Calculated properties

trigonal ordered Sn<sub>0.25</sub>Ge<sub>0.25</sub>Si<sub>0.5</sub>O<sub>2</sub> in P321, 100% unlike-species pairs, P321 ordering
functional: PBEsol
density ρ: 2.852 g/cm³
mean nearest-neighbor separation: 1.682 angstrom
unit-cell edge length a: 5.236 angstrom
cell length c: 18.42 angstrom

triclinic La<sub>3</sub>Y<sub>3</sub>TaNbS<sub>14</sub> in P1
functional: PBEsol
density ρ: 4.705 g/cm³
mean nearest-neighbor separation: 2.532 angstrom
unit-cell edge length a: 7.719 angstrom
lattice parameter b: 7.741 angstrom
cell length c: 8.937 angstrom
average first-shell bond length around the S site: 2.631 angstrom

orthorhombic Y<sub>2</sub>BiSbO<sub>7</sub> in Imma
functional: PBE
density ρ: 6.623 g/cm³
mean nearest-neighbor separation: 2.136 angstrom
unit-cell edge length a: 7.506 angstrom
lattice parameter b: 7.658 angstrom
cell length c: 10.83 angstrom
avg. NN distance at the Sb site (6 neighbors): 2.005 angstrom

tetragonal CaRu<sub>2</sub>Ge<sub>2</sub> in I4/mmm
functional: PBE
density ρ: 6.988 g/cm³
mean nearest-neighbor separation: 2.614 angstrom
unit-cell edge length a: 4.284 angstrom
cell length c: 10.04 angstrom
avg. NN distance at the Ru site (4 neighbors): 2.443 angstrom